With PET-MAD-S 1.6 (machine-learned potential), we obtain for the In3BiTe4(100) surface (space group I4/mmm) (t_film = 9.4 Å) a surface energy γ of 0.24 J/m^2. Calculations on a neutral Zn vacancy (site 5 of 7) in CdZn7S6Se2 (space group P1) (32-atom cell) with HSE06 yield a calculated widest gap in the density of states around EF of 1.858 eV, a calculated energy separation between the highest filled and lowest empty states of 0.188 eV, a net spin magnetization integrated over the cell of 2 μ_B and a maximum spin magnetic moment on a single atom of 0.367 μ_B. With PBEsol, we obtain for a neutral As-on-Sb antisite (site 3 of 4) in InGa4AsSb4 (space group Cm) (30-atom cell, from the pure elements) a ΔEf of -0.26 eV. With r2SCAN, we obtain for the (100) surface of TaW4 (space group I4/m) (17.8 Å film) an electron work function of 4.37 eV. Calculations on MgTiIrGa (space group F-43m) with HSE06 yield a calculated Eg (direct) of 1.730 eV. Calculations on Al2SnSe (space group I-42d) with PET-OMAD-S+D3(BJ) (machine-learned potential) yield a V/N of 25.8 Å3/atom. Calculations on the RbK2I3(010) surface (space group Immm) (t_film = 10.7 Å) with PBEsol yield a surface energy γ of 0.09 J/m^2. Calculations on Ca4H7F (space group P-43m) with r²SCAN+rVV10 (remark: doubtful: it includes the strain energy of another functional's geometry) yield an E_form of -1.11 eV atom⁻¹. With vdW-DF, we obtain for BaAgO2 (space group Cmmm) an electronic DOS in a window of about ±0.4 eV centered on the Fermi energy of 0.374 states/eV per atom. With GAM, we obtain for a neutral oxygen vacancy (site 2 of 3) in a sheet of copper germanate (CuGeO3) (30-atom supercell) (remark: not the ground state; doubtful: the moment doesn't fit the electron count, so bands are partly filled on this k-mesh) a net spin magnetization integrated over the cell of 4.665 μ_B and a maximum spin magnetic moment on a single atom of 0.543 μ_B. With PBEsol, we obtain for ZrMoSi (space group Pnma) an E_form of -0.78 eV atom⁻¹. With r2SCAN, we obtain for the LaRuFeP2(100) surface (space group I-4m2) (t_film = 9.8 Å) an electronic DOS in a window of about ±0.2 eV centered on the Fermi energy of 0.626 states/eV per atom.